First-principles data

Al2La (Fd-3m, #227), substitutional Al (Al_La) in the off-centre configuration
functional: RPBE + defect scattering theory
remark: not checked against measurements
residual resistivity per atomic percent in the dilute limit: 38.1 μΩ cm per at.%

CHF2CH2 → CHF2CH + H (gas phase), parent molecule: 2,2-difluoroethyl radical
functional: PBE0-D3(BJ)//ωB97X-D3(BJ)
remark: not checked against measurements
BDE(0 K): 4.63 eV

wurtzite AlN, aluminum-site barium
functional: DFT-HSE06
remark: not checked against measurements
zero-phonon line for electron capture in charge state 0: 4.07 eV
lattice relaxation energy for electron capture by the 0 charge state: 0.83 eV
average phonon energy for electron capture in charge state 0: 73 meV
lower limit on the Huang–Rhys factor for electron capture by a center of charge 0: 11.3
classical ΔEb for nonradiative electron capture at charge 0: 3.16 eV
luminescence peak if a centre of charge 0 captures an electron radiatively: 3.24 eV

decomposition of surface-bound N2O to surface-bound N2 and oxygen adatom on Rh(111)
functional: rev-vdW-DF2
remark: not checked against measurements
energy change of the surface reaction, each species adsorbed on its own: -2.52 eV